low-density amorphous InGaZnO4 (5.53 g/cm³), O atom (neighbours Ga at 1.85 Å (which has 4 O), Ga at 1.89 Å (4 O), Zn at 2.03 Å (4 O); 2.53 Å from the defect) at an O vacancy (charge +2; the missing O was bonded to 1 In, 1 Ga and 1 Zn; nearest metals Zn at 2.4 Å, In at 2.5 Å, Ga at 2.7 Å, Zn at 3.0 Å and In at 3.2 Å)
functional: r2SCAN with half a core hole
remark: such values missed their lab check; a learned potential made the glass
shift of the onset of the O K-edge absorption (relative to the same atom without the defect): 0.11 eV
shift of the centroid of the O K-edge absorption (relative to the same atom without the defect): -0.26 eV

amorphous In-Ga-Zn oxide (In:Ga:Zn = 3:1:1), O atom (of a hydroxyl; neighbours In at 2.23 Å (which has 6 O), In at 2.24 Å (6 O), Zn at 2.34 Å (6 O); H at 0.974 Å; 0.97 Å from the defect) at interstitial H (charge +1; as a hydroxyl; nearest metals In at 2.4 Å, Zn at 2.5 Å, Zn at 2.6 Å, In at 2.6 Å and In at 2.6 Å)
functional: r2SCAN with a full core hole
remark: such values missed their lab check; a learned potential made the glass
shift of the onset of the O K-edge absorption (relative to the same atom without the defect): 1.74 eV
shift of the centroid of the O K-edge absorption (relative to the same atom without the defect): 0.85 eV